Calculated properties

With r2SCAN, we obtain for LiSeO3F (C2/m, No. 12) a calculated band gap of 4.5 eV.